First-principles data

At the PBEsol level, FePSe (space group P2_1/c, no. 14) (-0.75% uniaxial strain along [001]) (remark: doubtful: the gap is so narrow that the bands may be inverted) shows an average electron effective mass of 1.91 m₀.

According to r²SCAN, BP (space group P63/mmc) (+1.5% biaxial strain in the (0001) plane, other dimensions held) has an average electron effective mass of 0.47 m₀. In experiments on unstrained BP (zincblende, F-43m), the electron mass is 0.67 m_e (300 K).

At the r²SCAN level, CdGeO3 (space group R-3c) shows an average electron effective mass of 0.21 m₀.

At the r2SCAN+D3(BJ) level, C7H7NO3Te (space group P-1, no. 2) shows an average electron effective mass of 2.97 m₀.

According to EV93, Hf4S5Se5Zr (space group P3m1, no. 156) has an average electron effective mass of 0.70 m₀.

According to TASK, IO6PbSc (space group P312, no. 149) has an average electron effective mass of 0.96 m₀.

According to LDA, AsCuK2PRb3 (space group R-3m, no. 166) (R-3m order with 100% unlike pairs) has an average electron effective mass of 0.18 m₀.

According to SCAN, HgS2Sn (space group P3m1, no. 156) (at 2 GPa) has an average electron effective mass of 0.37 m₀.

According to PBEsol, CsGeBiCl6 (space group P312) has an average electron effective mass of 0.80 m₀.

According to rev-vdW-DF2, Li2BeSnSe4 (space group I-4) (at 1.5 GPa) (remark: doubtful) has an average electron effective mass of 0.30 m₀.

According to PBEsol, MgB4 (space group Pnma) (+2.4% biaxial strain in the (100) plane, other dimensions held) has an average electron effective mass of 0.43 m₀.

At the MS-PBEl level, BrClGa2Te2 (space group Cm, no. 8) (remark: doubtful) shows an average electron effective mass of 0.39 m₀.

According to r²SCAN, Ga2STe2 (space group Imm2) (+1.5% biaxial strain in the (100) plane) (remark: doubtful) has an average electron effective mass of 0.19 m₀.

According to GLLB-SC, YAgSe2 (space group C2/m) has an average electron effective mass of 0.23 m₀.

According to MN15-L, As4IrRh3Zr4 (space group P-43m, no. 215) has an average electron effective mass of 1.96 m₀.

According to PBEsol, BaO3Sr3 (space group Imm2, no. 44) (+0.5% biaxial strain in the (001) plane) (remark: doubtful: the gap is so narrow that the bands may be inverted) has an average electron effective mass of 0.24 m₀.